{"compound": "Cd4TeSe3", "space_group": "No. 186", "method": "DFT (PBEsol)", "energy of mixing from CdTe and CdSe in the P63mc structure [meV/atom]": 7.152}
{"compound": "Cd4Te3Se", "space_group": "P63mc", "method": "PW91", "remark": "doubtful: it includes the strain energy of another functional's geometry", "energy of mixing from CdTe and CdSe in the P63mc structure [meV/atom]": 6.435}